{"compound": "reaction Ru(CH2CHCHCH2)(PhEt)* + O* → Ru(CH2CHCHCH2)* + cyclo[C(CH2CH3)(O)CHCHCHCHCH]* on Ru(0001) precovered with 5.0 O per nm²", "system": "1.59 nm² cell, PhEt: ethylbenzene", "method": "rev-vdW-DF2", "remark": "the barrier may be far too high, as the path may not begin at the reactant's lowest pose; the barrier may be too low, as DFT didn't follow the whole path; DFT didn't follow the whole path", "Ru-C distance in the transition state (breaking bond) [Å]": 2.69, "C-O distance in the transition state (forming bond) [Å]": 1.48, "magnitude of the transition state's imaginary frequency (rigid slab) [cm-1]": 66, "net Bader charge on the adsorbate in the transition state [e]": -0.52, "zero-point correction to the forward barrier [eV]": 0.08}